Crystal, Symmetry, Case, Functional, Remark, Result
hexagonal SiC, P63mc, "substitutional Zr on the Si site at the (3,1) single Shockley stacking fault on the (0001) plane, 4H polytype, Zhdanov numbers counted towards the Si face, charge 0, relative to its cubic site in the bulk", HSE06 on r2SCAN geometries (VASP), not checked against measurements, relative energy of the site in a cubic-stacked layer 0.9 Å from the fault centre towards the anion-terminated face 0.233 eV; site energy at 1.6 Å from the fault center toward the cation face (hexagonal stacking) 0.216 eV; site energy at 4.1 Å from the fault center toward the cation face (hexagonal stacking) -0.011 eV
cubic GaAs, F-43m, "interstitial hydrogen at a (110) antiphase domain boundary, after sliding sideways from the ideal structure, charge +1, relative to its lowest site in the bulk", r2SCAN (VASP), not checked against measurements, E_site at d = 0.0 Å from the fault center (next to 2 Ga) -0.781 eV; E_site at d = 1.0 Å from the fault center (next to 1 As) -0.039 eV; E_site at d = 1.8 Å from the fault center (next to 1 As) -0.044 eV; E_site at d = 2.3 Å from the fault center (next to 1 As) -0.007 eV; E_site at d = 3.1 Å from the fault center (next to 1 As) 0.021 eV; E_site at d = 4.0 Å from the fault center (next to 1 As) 0.008 eV
Ge, Fd-3m, "Sb on Ge's site at the coherent twin boundary on (111), charge +1, relative to its site in the bulk", PBEsol on rescaled r2SCAN geometries (VASP), not checked against measurements, "site energy ΔE in a hexagonal (ABA) stacking environment, 1.2 Å from the central plane of the planar defect -0.053 eV; site energy at 2.1 Å from the fault center (cubic stacking) -0.028 eV"
cubic Si, Fd-3m, "Sb_Si at the ESF on the (111) plane, charge +1, relative to its site in the bulk", HSE06 on r2SCAN geometries (VASP), not checked against measurements, "site energy at 1.2 Å from the fault center (cubic stacking) 0.000 eV; site energy ΔE in a hexagonal (ABA) stacking environment, 2.0 Å from the central plane of the planar defect -0.045 eV"
cubic GaP, F-43m, "substitutional Sn on the P site at the (111) intrinsic stacking fault, charge -1, relative to its site in the bulk on the polar fault's lower-energy side", r2SCAN (VASP), not checked against measurements; uncertain by about 0.005 eV from the potential step across the fault, "relative defect energy ΔE at a hexagonal (h) site 0.4 Å from the fault mid-plane towards the anion-polar face -0.042 eV; site energy at 2.8 Å from the fault center toward the cation face (hexagonal stacking) -0.035 eV; relative energy of the site in a cubic-stacked layer 3.6 Å from the fault centre towards the anion-terminated face -0.004 eV; E_seg (cubic stacking, 5.9 Å from the fault midplane toward the cation face) 0.000 eV; relative energy of the site in a cubic-stacked layer 9.9 Å from the fault centre towards the anion-terminated face 0.003 eV"
cubic Al, Fm-3m, "F interstitial at the (111) intrinsic stacking fault, relative to its lowest site in the bulk", RPBE on rescaled r2SCAN geometries (VASP), not checked against measurements, E_site at d = 2.9 Å from the fault center (next to 4 Al) -0.013 eV
cubic InP, F-43m, "Sn substituting for In at the (111) coherent twin boundary, a rotation twin, charge +1, relative to its site in the bulk on the polar fault's lower-energy side", PBEsol on rescaled r2SCAN geometries (VASP), not checked against measurements; uncertain by about 0.005 eV from the potential step across the fault, "relative defect energy ΔE at a hexagonal (h) site 1.3 Å from the fault mid-plane towards the anion-polar face 0.014 eV; E_seg (cubic stacking, 2.1 Å from the fault midplane toward the cation face) -0.002 eV"